First-principles data

crystal  symmetry  system  theory  remark  result
Zn4S3Te  R3m  external pressure of 4 GPa  r2SCAN  -  V/N 20.6 Å³ per atom
Cr4Al3 intermetallic  I4/mmm  +0.8% (001) biaxial strain  TASK  doubtful  net spin moment 0.10 μB per atom
GeWS2Se2  C2/m  -  r2SCAN+rVV10  -  Ge-site bond length averaged over the 6 nearest neighbours 2.547 Å
sodium indium scandium selenide Na2InScSe4  I-4  -  N12-SX  doubtful: it relaxed to a cell whose proportions differ from the given one's by over 8%  calculated band-gap energy 3.15 eV